cubic ScMgCu₄ in F4̄3m
functional: DFT-r2SCAN
volume per atom: 14.3 A^3/atom

tetragonal RbCo₂As₂ in I4/mmm
functional: phonons alone in r²SCAN, at 300 K
electron λ_mfp (300 K, r2SCAN): 11.2 nm

orthorhombic magnesium metaborate in Pbcn
functional: DFT-HSE06
calculated minimum direct band gap: 7.34 eV
mass density: 2.63 g/cm³
energy above the convex hull of competing phases: 77 meV per atom

tetragonal AgGa₄ in P4/mmm
functional: r²SCAN+rVV10
volume per atom: 19.1 A^3/atom

AgFeSe2 in Pmc21
functional: r²SCAN+rVV10
volume per atom: 23.6 A^3/atom

TcRuOs7C in P3m1
functional: DFT-r2SCAN
magnetic moment: 0.00 μB per atom

antiperovskite Mg3AsN in Pm-3m
functional: DFT-r2SCAN
mass density: 3.60 g/cm³

monoclinic potassium azide in C2/m, gap: HSE06, wavelength: 589, thickness: 500
functional: r²SCAN+rVV10 with independent particles and HSE06's gap, at 589 nm
real part of the refractive index at 589 nm (provided the direct gap exceeds the photon energy): 1.79
Δn at 589 nm (for hν < direct Eg): 0.853